Simulation summary

According to LDA, BiVN₂F₂ (Cmmm, #65) (remark: doubtful: it includes the strain energy of another functional's geometry) has a ΔHf of -1.12 eV atom⁻¹.

At the r2SCAN level, ordered Mg₀.₂Zn₀.₈S (R3m, #160) shows a unit-cell parameter a of 3.843 Å and a unit-cell edge length c of 47.24 Å.

According to PBEsol, YScAl₄N₆ (Pm, #6) has a ρ_calc of 4.533 g/cm³, a ⟨dNN⟩ of 2.091 Å, a unit-cell parameter a of 5.261 Å, a unit-cell parameter b of 3.047 Å, a unit-cell edge length c of 7.446 Å and a lattice parameter β (conventional cell) of 90.16 deg.

At the PBEsol level, a (100)-oriented HfTa₂O₆ surface (I4/mmm, #139) (slab thickness = 7.1 Å) shows an E_surf of 1.00 J/m2.

According to PBE, a (112̄0)-oriented CaBe₂CS surface (P3m1, #156) (slab thickness = 3.4 Å) has a calculated Eg^dir of 1.109 eV.

At the PBE level, ordered Ba₀.₅Sr₀.₅TiO₃ (P4/mmm, #123) shows a highest zone-center phonon frequency of the computed cell of 721.1 cm⁻¹.

At the r2SCAN level, the (10-10) surface of NaBaP (P-62m) (6.8 Å film) shows a CBM depth below vacuum of 1.78 eV.

At the SevenNet-l3i5 (machine-learned potential) level, a neutral missing bromine atom (v_Br) in strontium hydride bromide (P4/nmm, #129) (vs. pure elements, 24 atoms/cell) shows a formation enthalpy of 3.08 eV.

At the PBE+D3 level, a neutral missing selenium atom (v_Se) (site 1 of 3) in ordered GaTe₀.₅Se₀.₃₇₅S₀.₁₂₅ (P3m1, #156) (calculated in a cell of 48 atoms) shows a calculated largest eigenvalue gap in the neighborhood of the Fermi level of 0.345 eV and a calculated gap between the highest occupied and lowest unoccupied levels of 0.345 eV.

At the LDA level, Sc₂MnS₃ (Immm, #71) (remark: not the ground state; doubtful: it includes the strain energy of another functional's geometry) shows an energy of mixing ΔE_mix (reference states: ScS and MnS, both in space group Fm3̄m) of 10.20 meV/atom.

According to MACE-MPA-0 (machine-learned potential), a neutral missing tantalum atom (v_Ta) in 2H-tantalum disulfide (sulfur-rich, 24 atoms/cell) (remark: doubtful: it includes the strain energy of another functional's geometry) has a formation enthalpy of 1.98 eV.

At the r²SCAN+D3(BJ) level, tin incorporated on the titanium sublattice (Sn_Ti) in ordered Hf₀.₅Ti₀.₅SeTe (P3m1, #156) (1/4 substitution) shows a mean density of states in a window of roughly ±0.4 eV centred on EF of 0.236 states/eV per atom.